When LuScTe₂BrCl (Pmm2) (+3% biaxial strain in the (001) plane) is calculated with DFT (LDA), the mean atomic volume is 30.5 Å^3/atom.

When Ag₂CuSiS₄ (I4̄) is calculated with HSE12s, the mean atomic volume is 20.5 Å^3/atom.

When CsRbV₂P₄ (F4̄3m) is calculated with optB88-vdW, the mean atomic volume is 32.8 Å^3/atom.

When AgBi₃O₆ (P2/m) is calculated with MACE-MPA-0 (machine-learned potential), the mean atomic volume is 16.0 Å^3/atom.

We ran DFT-PBEsol on MgYNO (P4/mmm) and found that its mean atomic volume is 12.5 Å^3/atom.

When CsKAu2F8 (Imm2) is calculated with HISS+SOC, the mean atomic volume is 18.4 Å^3/atom.

When Zr2InN (P63/mmc) (-0.75% uniaxial strain along [0001]) is calculated with DFT-PBEsol, the mean atomic volume is 17.0 Å^3/atom.

We ran DFT-PBEsol on Ta₂HfW₃ (Cmmm) and found that its mean atomic volume is 16.9 Å^3/atom.

We ran DFT-PBEsol on In2Ga3NAs4 (R3m) (+1% biaxial strain in the (0001) plane) and found that its mean atomic volume is 22.5 Å^3/atom.

We ran DFT-PBEsol on MgZr₃Ir₂NiAl₂ (Amm2) and found that its mean atomic volume is 16.9 Å^3/atom.

When CaHfGa (P4/nmm) is calculated with vdW-DF3-opt2, the mean atomic volume is 24.4 Å^3/atom.

We ran MACE-MPA-0 (machine-learned potential) on BaPdGe₃ (I4mm) (at 1 GPa) and found that its mean atomic volume is 22.2 Å^3/atom.

We ran DFT-HSE06 on Hf₃ZrCN₃ (Pm3̄m) (-0.8% biaxial strain in the (110) plane) and found that its mean atomic volume is 11.7 Å^3/atom.

When KTlPbI₄ (Cm) is calculated with BLYP, the mean atomic volume is 52.4 Å^3/atom.

We ran vdW-DF on Hf₃RuCd₂ (P4/mmm) and found that its mean atomic volume is 20.5 Å^3/atom.

When ordered Ga₀.₈Al₀.₂Sb (Imm2) is calculated with DFT-PBEsol, the mean atomic volume is 28.7 Å^3/atom.